Calculated properties

We ran r2SCAN+rVV10 on a Si atom (bonded to 2 F, and to 2 Si of the surface) of intact adsorbed SiF2 on bare NiSi(010), in the setting Pnma, whose b is the shortest axis (coverage 0.89 per nm²) (remark: the thin slab distorts; the surface is metastable, as it has a lower form; at best metastable, as a reacted form is lower) and found that its shortest bond length Si-F is 1.59 Å, its longest bond length Si-F is 1.60 Å, its shortest bond length Si-Si (to the surface) is 2.36 Å, its longest bond length Si-Si (to the surface) is 2.38 Å and its height above the adsorbate-free surface's top heavy atom is 1.7 Å.